Computed values

At the HSE level, TiRh3 (#221) (shear strain of +5.4% between the [110] and [001] directions) shows an electronic density of states near the Fermi level (within about 0.2 eV) of 0.551 states/eV per atom, a mean magnitude of the group velocity on the Fermi surface of 6.132 10⁵ m/s, a total energy per atom referenced to zero strain of 23.89 meV atom⁻¹ and a shearing stress (τ) of 10.33 GPa.
At the r2SCAN+SOC level, Ta2PtSiGe (#87) shows a heat of formation of -0.35 eV atom⁻¹.